wurtzite ZnO (space group P63mc), N on O's site next to interstitial Zn, charge +1, C1 symmetry by r²SCAN -> average N–Zn bond length over 3 bonds to the defect N 1.957 angstrom, total spin moment m_spin 0 Bohr magnetons